Calculated properties

Formula, Case, Method, Remark, Nuclear quadrupole coupling constant C_Q of ⁷¹Ga [MHz]
amorphous InGaZnO4, "Ga atom (bonded to 4 O; 3.40 Å from the defect) at an O vacancy (charge +2; the missing O was bonded to 1 In, 1 Ga and 1 Zn; nearest metals In at 1.7 Å, Zn at 2.1 Å, Zn at 3.0 Å, Ga at 3.1 Å and Ga at 3.4 Å)", HSE06 on r2SCAN geometries, such values missed their lab check; a learned potential made the glass; includes a lasting rearrangement of the glass, -14.8